Simulation summary

Compound	Symmetry	System	Theory	Remark	Result	experiment
BaSrAl8	C2/m	neutral Al vacancy (site 1 of 3), 30-atom cell	GGA-PBE	-	avg. 1NN radial relaxation around the defect (+ outward, − inward) -0.102 angstrom; displacement d_max of the most displaced host atom 0.166 angstrom	-
Al2Ga4P3As3	Cm	-	GFN1-xTB (tight binding)	-	polycrystalline longitudinal sound velocity 5.076 km/s; transverse sound velocity vt of the polycrystalline aggregate 2.855 km/s; elastic Debye temperature θD 334.8 K	-
rhombohedral BiAlO3	R3c	-	SevenNet-l3i5 (machine-learned potential)	-	cell volume per atom 11.3 A^3/atom	-
MoS3TeW	P3m1, no. 156	substitutional nitrogen impurity at the sulfur site (site 3 of 3), 1 in every 12 substituted	PET-OMat-S+D3(BJ) (machine-learned potential)	-	substitution energy E_sub 1.91 eV	-
zinc-blende aluminum monophosphide	-	(110) face, slab thickness = 5.8 Å	HSEsol	-	VBM depth below vacuum 6.10 eV	-
Al2Pd	Fm-3m, no. 225	(111) face, slab thickness = 17.2 Å	GGA-PBEsol	doubtful: it includes the strain energy of another functional's geometry	E_surf 1.20 J/m2	-
β-lithium orthophosphate	Pmn2_1, no. 31	substitutional manganese impurity at the lithium site (site 1 of 2), Mn doping level: 16.7%	rSCAN	doubtful: the cells may differ in a second way, such as a distortion that only some of them made, so their differences needn't come from the stated change	largest atomic spin magnetic moment 3.747 Bohr magnetons	-
AlN2Sc	R-3m, no. 166	-	GGA-PBEsol	-	unit cell dimension a 3.030 angstrom; lattice parameter c 14.68 angstrom; volumetric mass density 4.268 g/cm^3; average nearest-neighbor distance 2.109 angstrom; minimum interatomic distance 2.083 angstrom	-
CuIn4MgS8	F-43m, no. 216	-	DFT-LDA	-	formation energy from the elements -0.75 eV per atom	-
O2SeSrTi	P4mm, no. 99	neutral selenium vacancy, 30 atoms/cell	GGA-PBEsol	-	displacement d_max of the most displaced host atom 0.123 angstrom	-
GeO4Si	P2_1, no. 4	(001) face, slab thickness = 14.3 Å	GGA-PBE	-	E_surf 1.46 J/m2	-
BInSc3	R-3m, no. 166	substitutional carbon impurity at the boron site, 1 in every 7 substituted	DFT-LDA	doubtful: it includes the strain energy of another functional's geometry	substitution energy E_sub -1.58 eV	-
valentinite (antimony sesquioxide)	-	-	GGA-PBEsol	-	theoretical minimum direct band gap 1.956 eV	optical gap = 3.3 eV (orthorhombic)
C3Hf2Ti	I4/mmm, no. 139	(110) face, slab thickness = 11.3 Å	r²SCAN	-	average nearest-neighbor distance 2.202 angstrom; vertical distance between the film's topmost and bottommost nuclei 9.155 angstrom; minimum interatomic distance 2.086 angstrom	-
Ge2SiSn	R3m, no. 160	substitutional aluminum impurity at the silicon site, 1 in every 7 substituted	GGA-PBE	-	substitution energy E_sub -0.22 eV	-
KLiO8Ti4	F-43m, no. 216	-	vdW-DF-C09	-	density of states N(E) averaged over approximately EF ± 0.4 eV 0.364 states/eV per atom	-
Mo3SSe4Te	Cm, no. 8	free-standing 2D crystal, 2-layer	PBE+D3(BJ)	doubtful	VBM depth below vacuum 5.39 eV	-
NbO8P2Ta	Immm, no. 71	-	GGA-PBEsol	-	B0 275 GPa	-
Al4CuPt	I422, no. 97	(100) face, slab thickness = 9.1 Å	WC	-	electron work function 4.07 eV	-
mohite (dicopper tin trisulfide)	-	substitutional zinc impurity at the copper site (site 1 of 2), Zn doping level: 8.33%	r²SCAN	-	theoretical E_LUMO − E_HOMO 0.000 eV	-
LiNaNbO6Ta	R3, no. 146	substitutional lead impurity at the sodium site, 1 in every 4 substituted	GGA-PBE	doubtful: it includes the strain energy of another functional's geometry	substitution energy E_sub 3.16 eV	-
Al3GaPSb3	Pm, no. 6	-	PBEsol+D3	-	me* 0.21 m₀	-
ScAl3O6	P-3m1	(10-10) surface, 10.9 Å film	rigid-ion Morse (force field)	-	E_surf 1.94 J/m2	-
N4TaTi3	P-3m1, no. 164	neutral antisite tantalum on the titanium sublattice (site 1 of 2), 32-atom host supercell, chemical potentials taken from the elemental phases	PET-OMat-S (machine-learned potential)	-	formation energy 0.65 eV	-